First-principles data

tetragonal Ti6Nb4CoPd [#139]; LDA (VWN); theoretical band gap 0.00 eV
B2PAs [P-4m2], -1.5% biaxial strain in the (100) plane; PBEsol; volume per atom 12.2 Å3/atom
tetragonal Ag2WS4 [#121]; LDA; frequency of the lowest Γ-point optical mode (negative values denote imaginary frequencies) 51.49 1/cm
PbZnS2 [R-3m]; r²SCAN; average electron effective mass 0.22 m_0
Ti2AlC [R-3m]; PBEsol; density of electronic states g(E) within roughly 0.2 eV on either side of the Fermi level 0.367 states/eV per atom; ⟨v_F⟩ 4.011 10⁵ m/s; direction-averaged Drude plasma frequency 3.583 eV; basal-plane Drude plasma energy ħω_p 4.149 eV; ω_p ∥ c 2.023 eV; ⟨ρλ⟩ (orientational average) 17.41 10⁻¹⁶ Ω m²
hexagonal WSi2 [#180], +2% biaxial strain in the (10-10) plane; B3PW91; theoretical minimum direct band gap 1.448 eV
monoclinic ScGe2GaSeS4 [#8], on the lattice of ScGe2SbSeS4; PBEsol; mean nearest-neighbor separation 2.466 Å; avg. NN distance at the Ga site (6 neighbors) 2.648 Å
orthorhombic Ti2VSi2Ge [#65]; r²SCAN; volume per atom 14.3 Å3/atom
orthorhombic ordered Mg0.5Cd0.5S0.5Se0.5 [#25]; PET-OMAD-S (machine-learned potential); incompressibility 53 GPa
Ge2BiSbSe6 [R3]; LDA; ΔE_f -0.26 eV atom⁻¹
wurtzite SiGe [P63mc], +2.4% biaxial strain in the (0001) plane; GFN1-xTB (tight binding); volume per atom 24.0 Å3/atom
Se2Br [C2/m]; LDA; volume per atom 26.0 Å3/atom
triclinic W8NbMo [#2], -3% biaxial strain in the (001) plane; r²SCAN; theoretical band gap 0.00 eV
tetragonal Yb2AgPtSb2 [#115]; HSE06; excess enthalpy over a mechanical mixture of F-43m YbPtSb and F-43m YbAgSb 6.309 meV per atom
trigonal BaInP [#156]; PET-OMat-S (machine-learned potential); frequency of the lowest Γ-point optical mode (negative values denote imaginary frequencies) 83.55 1/cm; mean κ_lat (T = 300 K) 2.289 W/(m·K); lattice thermal conductivity κ_⊥ (normal to c) at 300 K 2.390 W/(m·K); c-axis lattice thermal conductivity at 300 K 2.086 W/(m·K); isotropic average of the lattice thermal conductivity tensor at 300 K in the absence of isotopic disorder 2.292 W/(m·K)
rhombohedral SrCdO2 [#166]; r²SCAN (remark: doubtful); orientationally averaged effective hole mass (harmonic average) 1.024 m_0
rhombohedral In2Al5As4P3 [#160], -1% biaxial strain in the (0001) plane; r²SCAN; strain energy per atom 2.448 meV per atom; ⟨σ_∥⟩ (tension positive) -1.707 GPa
cubic BaPt4In [#216]; SCAN+rVV10; density of electronic states g(E) within roughly 0.2 eV on either side of the Fermi level 0.271 states/eV per atom
orthorhombic TiPt4Al [#65], on the lattice of TiCu4Al; r²SCAN; density of electronic states g(E) within roughly 0.2 eV on either side of the Fermi level 0.521 states/eV per atom
Mo [Im-3m], +3% uniaxial strain along [001]; PET-MAD-S 1.6 (machine-learned potential); strain energy per atom 10.74 meV per atom; uniaxial stress (+ tensile, − compressive) 7.396 GPa
monoclinic AsTe2 [#12], on the lattice of SbTe2; PET-OMAD-S+D3(BJ) (machine-learned potential); frequency of the lowest Γ-point optical mode (negative values denote imaginary frequencies) 13.53 1/cm
tetragonal Li2HgCl4 [#121], at 0.5 GPa; r²SCAN+rVV10; theoretical minimum direct band gap 3.286 eV
CuPt-ordered InAlP2 [R3m]; SCAN+rVV10; volume per atom 22.7 Å3/atom
CuAlSe2 [Pm], at 0.5 GPa; r²SCAN+D3(BJ); frequency of the lowest Γ-point optical mode (negative values denote imaginary frequencies) 53.76 1/cm
cubic NbOsBi [#216]; HSE06; second-order elastic constant C44 59.17 GPa; Poisson's ratio from the Hill-averaged bulk and shear moduli 0.344; aggregate compressional wave velocity V_P 4.572 km s⁻¹; isotropic aggregate V_S 2.228 km s⁻¹; θ_D from elastic constants 271.8 K
La2Ag3NiAl2 [P3m1]; PBEsol; incompressibility 76 GPa
triclinic BaCu2TiO3Se [#1]; r²SCAN; crystal density 5.288 g/cc; mean nearest-neighbor separation 2.000 Å; lattice constant a 4.993 Å; cell parameter along the b axis 5.089 Å; c-axis length 6.309 Å; avg. NN distance at the O site (3 neighbors) 2.106 Å
SrAl2S4 [I422]; WC; volume per atom 22.7 Å3/atom
rhombohedral LaAuPd2 [#160]; r²SCAN; density of electronic states g(E) within roughly 0.2 eV on either side of the Fermi level 0.495 states/eV per atom; ⟨v_F⟩ 4.709 10⁵ m/s
monoclinic RaS2 [#15]; PBEsol (remark: doubtful); orientationally averaged effective hole mass (harmonic average) 1.537 m_0
rhombohedral ordered PbSi1.5Ge2.5 [#160]; r²SCAN; volume per atom 25.2 Å3/atom
tetragonal B2NP [#115], at 4 GPa; GFN1-xTB (tight binding) (remark: without LO-TO splitting); highest optical phonon frequency at Γ 923 1/cm